GaAlNAs (space group P3m1, No. 156), Si_Ga defect (4-fold site), 1 in 8
functional: r2SCAN meta-GGA
remark: doubtful
density of states within about 0.4 eV of the Fermi level: 0.088 states/eV per atom

Ti3Ta3Al2C4 (titanium tantalum aluminum carbide) (space group P-3m1, No. 164)
functional: DFT (PBEsol)
density of states within about 0.4 eV of the Fermi level: 0.309 states/eV per atom